orthorhombic LaPdGaAl2 (space group #44)
functional: GGA-PBEsol
heat of formation: -0.71 eV per atom

monoclinic CsRbH2Br2Cl2 (space group #5)
functional: rSCAN
remark: doubtful: it includes the strain energy of another functional's geometry
heat of formation: -1.35 eV per atom

monoclinic PtPdS4 (space group #12)
functional: SevenNet-l3i5 (machine-learned potential)
remark: doubtful: it includes the strain energy of another functional's geometry
heat of formation: -0.26 eV per atom

BaSrZn6In (space group P3m1)
functional: HSE06
heat of formation: -0.20 eV per atom

tetragonal Zr8Cu (space group #139)
functional: GGA-PBEsol
heat of formation: 0.04 eV per atom

monoclinic RbNaCdO2 (space group #15)
functional: r²SCAN
heat of formation: -1.34 eV per atom

Ba8Cu3Au3Zn2 (space group Fmm2)
functional: r²SCAN
heat of formation: -0.33 eV per atom

Sb6TeO12 (space group R-3)
functional: r2SCAN+D3(BJ)
heat of formation: -1.39 eV per atom

tetragonal Ni8In (space group #139)
functional: r²SCAN
heat of formation: 0.01 eV per atom

monoclinic SnPtS2Se2 (space group #5)
functional: PET-OMAD-S (machine-learned potential)
remark: doubtful: it relaxed to a cell whose proportions differ from the given one's by over 8%
heat of formation: -0.18 eV per atom

tetragonal BeCd3Te4 (space group #121)
functional: rMS-RPBEl
heat of formation: -0.43 eV per atom

orthorhombic HfPdGa2 (space group #62)
functional: GGA-PBEsol
heat of formation: -0.66 eV per atom